DFT results

## Ru [P6_3/mmc], Ta_Ru + C_i defect complex, 96-site supercell, pair separation 4.55 Å, 1 common host neighbor, C coordinated by 6 Ru
DFT-r2SCAN results
change in relaxation volume upon pair formation: 0.0 Å3
maximum host-atom displacement: 0.13 angstrom
partial charge on tantalum from Bader analysis: 1.35 e
shortest tantalum-ruthenium distance: 2.62 angstrom
off-centre shift of tantalum relative to its lattice site: 0.04 angstrom
partial charge on carbon from Bader analysis: -0.83 e